{"formula": "In5GaSe3S3", "sg": "Cm", "case": "sheet, 2 layers", "xc": "MACE-MPA-0+D3(BJ) (machine-learned potential)", "cleavage energy E_cl [J/m²]": 0.3}
{"formula": "orthorhombic BNi2Pd", "sg": "Cmcm", "case": "carbon-for-boron substitution, 1 in every 6 substituted", "xc": "BEEF-vdW", "average DOS within approximately ±0.4 eV of the Fermi level [states/eV per atom]": 0.708}
{"formula": "monoclinic O12TaTi5", "sg": "C2/m", "xc": "GFN1-xTB (tight binding)", "average DOS within approximately ±0.4 eV of the Fermi level [states/eV per atom]": 0.610}
{"formula": "triclinic Ge3Si8Sn5", "sg": "P1", "case": "lead-for-silicon substitution (site 5 of 8), 1 in every 16 substituted", "xc": "B1WC", "calculated largest energy gap near the Fermi level [eV]": 0.667, "calculated energy separation between the highest filled and lowest empty states [eV]": 0.667}
{"formula": "Sc2In2S", "sg": "R-3m", "case": "(11-20) surface, 5.2 Å film", "xc": "PBEsol", "γ_surf [J/m²]": 1.0}
{"formula": "Pt3Cu4", "sg": "I4/mmm", "case": "(101) surface, 8.2 Å film", "xc": "HSEsol", "remark": "doubtful: it includes the strain energy of another functional's geometry", "γ_surf [J/m²]": 2.1}
{"formula": "monoclinic Ge4Pd3Rh", "sg": "Pm", "case": "neutral rhodium-on-germanium antisite (site 1 of 4), 32-atom simulation cell, with respect to the elemental phases", "xc": "HSE06", "remark": "doubtful: it includes the strain energy of another functional's geometry", "formation energy E_f [eV]": 2.4}
{"formula": "Y3Se2S2", "sg": "C2/m", "case": "(001) surface, 13.6 Å film", "xc": "PBEsol", "γ_surf [J/m²]": 0.5}
{"formula": "gamma-zirconium monohydride", "xc": "MS2", "calculated band gap [eV]": 0.0}
{"formula": "CdSn4Se5", "case": "(001) film, about 15 Å thick ({100} on the underlying cubic axes)", "xc": "vdW-DF3-opt1", "average DOS within approximately ±0.2 eV of the Fermi level [states/eV per atom]": 0.150}
{"formula": "SnGeO3", "sg": "R-3", "case": "sheet, 2 layers", "xc": "HISS", "electron effective mass [m_e]": 0.68}
{"formula": "LaYSbBi", "sg": "R3m", "xc": "HSE06", "average DOS within approximately ±0.4 eV of the Fermi level [states/eV per atom]": 0.109, "modulus of rigidity (Hill average) [GPa]": 33.79, "VRH Young's modulus [GPa]": 84.67, "elastic constant C11 [GPa]": 100.2, "elastic constant C12 [GPa]": 29.69, "elastic constant C13 [GPa]": 41.82}
{"formula": "orthorhombic BeTe2Zn", "sg": "Pna21", "case": "(010) slab, 4.1 Å thick", "xc": "HSE06", "average nearest-neighbor distance [angstrom]": 2.410, "z_max − z_min of the slab's atomic positions [angstrom]": 2.682, "minimum distance between any two atoms [angstrom]": 2.351}
{"formula": "tetragonal MgNNi", "sg": "P4/mmm", "case": "(110) slab, 11.0 Å thick", "xc": "LDA", "average DOS within approximately ±0.2 eV of the Fermi level [states/eV per atom]": 0.602, "spin polarisation in the vicinity of the Fermi level [%]": -2.47}
{"formula": "tetragonal Cu5Ni2Pt", "sg": "I4/mmm", "case": "(100) slab, 9.0 Å thick", "xc": "PBEsol", "γ_surf [J/m²]": 2.1}
{"formula": "tetragonal GaPt6Ti", "sg": "P4/mmm", "case": "gold-for-platinum substitution (next to 2 Ga, 8 Pt and 2 Ti), 1 in every 24 substituted", "xc": "HISS", "average DOS within approximately ±0.4 eV of the Fermi level [states/eV per atom]": 0.338}
{"formula": "triclinic As2Cl2Hg3", "sg": "P-1", "case": "bromine-for-chlorine substitution, 1 in every 10 substituted", "xc": "r2SCAN+D4+SOC", "remark": "doubtful: it includes the strain energy of another functional's geometry", "substitution energy E_sub [eV]": 0.2}
{"formula": "orthorhombic HgMgTe2", "sg": "Pmn21", "case": "(100) slab, 6.9 Å thick", "xc": "r²SCAN", "ionisation energy [eV]": 5.5}
{"formula": "CoNi3Cu4", "sg": "R3m", "case": "(11-20) surface, 4.9 Å film", "xc": "PBEsol", "magnetization M [μB/atom]": 0.4}
{"formula": "trigonal CoMo2Ni2Si4", "sg": "P-3m1", "case": "(10-10) slab, 13.0 Å thick", "xc": "HSE06", "average DOS within approximately ±0.2 eV of the Fermi level [states/eV per atom]": 0.430}
{"formula": "monoclinic Al2AsSb", "sg": "Cm", "case": "bismuth-for-antimony substitution (site 1 of 3), 1 in every 8 substituted", "xc": "HSE06", "average DOS within approximately ±0.4 eV of the Fermi level [states/eV per atom]": 0.251}
{"formula": "Cr12Pd3Rh", "sg": "Fm-3", "xc": "r²SCAN", "theoretical density [g/cm^3]": 8.832, "average nearest-neighbor distance [angstrom]": 2.261, "a-axis length [angstrom]": 9.231, "mean interatomic distance between rhodium and its 12 nearest neighbouring atoms [angstrom]": 2.536, "mean interatomic distance between palladium and its 12 nearest neighbouring atoms [angstrom]": 2.596}
{"formula": "monoclinic CdMgSeTe", "sg": "Cc", "xc": "PET-MAD-S 1.6 (machine-learned potential)", "bulk modulus B_0 [GPa]": 42}
{"formula": "trigonal Cl6GeRbV", "sg": "P312", "case": "(11-20) slab, 13.0 Å thick", "xc": "PBEsol", "conduction band minimum below the vacuum level [eV]": 5.0}